First-principles data

In₅P₄Sb (I4̄m2), biaxial ε_∥ = -3%, (001) plane
functional: GFN1-xTB (tight binding)
lowest optical-branch frequency at the BZ center (negative for an imaginary mode): -28.04 1/cm

K₂CaHfS₄ (P2/m)
functional: PET-OMat-S (machine-learned potential)
lowest optical-branch frequency at the BZ center (negative for an imaginary mode): 48.98 1/cm

ZrSSe (Pmn2₁), constrained to the TiSSe lattice
functional: rVV10
lowest optical-branch frequency at the BZ center (negative for an imaginary mode): 24.42 1/cm

Au₂Ga₂Sn (P3̄m1)
functional: GGA-PBEsol
lowest optical-branch frequency at the BZ center (negative for an imaginary mode): 41.86 1/cm
ρ_ab (phonon-limited, 300 K): 17.87 micro-ohm cm
phonon contribution to the c-axis resistivity at 300 K: 21.89 micro-ohm cm
λ_e-ph: 1.111
electron MFP at 300 K: 4.798 nm

In3P2As (Pmm2)
functional: r²SCAN
lowest optical-branch frequency at the BZ center (negative for an imaginary mode): 44.87 1/cm
orientation-averaged phonon thermal conductivity at 300 K: 34.33 W/(m·K)
mean κ_lat of the monoisotopic crystal at T = 300 K: 34.43 W/(m·K)

TaRuNiCu (Pmmm), ε_biax = -2.4% in the (001) plane, all other strains zero
functional: r²SCAN
lowest optical-branch frequency at the BZ center (negative for an imaginary mode): 150.0 1/cm

B19 TiPt, [100]–[010] shear strain: +2.25%
functional: GGA-PBEsol
lowest optical-branch frequency at the BZ center (negative for an imaginary mode): 71.09 1/cm

Sr₂AgZn (Amm2)
functional: PET-OMAD-S (machine-learned potential)
lowest optical-branch frequency at the BZ center (negative for an imaginary mode): 85.49 1/cm

Ba₂LuFeO₆ (Fm3̄m)
functional: HSE
remark: not the ground state
lowest optical-branch frequency at the BZ center (negative for an imaginary mode): 120.3 1/cm

TaWSi₂C₄ (P3m1)
functional: GGA-PBEsol
lowest optical-branch frequency at the BZ center (negative for an imaginary mode): 72.56 1/cm

ZrTiTa₄Mo₆ (C2/m)
functional: PET-OMat-S (machine-learned potential)
lowest optical-branch frequency at the BZ center (negative for an imaginary mode): 102.3 1/cm

Ca₂VN₃ (C2/c)
functional: PET-OMat-S+D3(BJ) (machine-learned potential)
lowest optical-branch frequency at the BZ center (negative for an imaginary mode): -206.7 1/cm